Computed values

According to HSEsol, a 2D sheet of BiSbTe3 has a calculated band gap Eg of 1.17 eV.
According to DFT (PBEsol), Sr2Pd4As2SbP (P4mm) ((1,1) superlattice) has a calculated band gap Eg of 0.00 eV.
At the HSE03 level, Mg6O4SeS (P-3m1) ((1,1) superlattice) shows a calculated band gap Eg of 0.00 eV.
According to DFT (PBE), Ta2Ti2Si3Ge (Pmm2) (2 + 2 superlattice) has a calculated band gap Eg of 0.00 eV.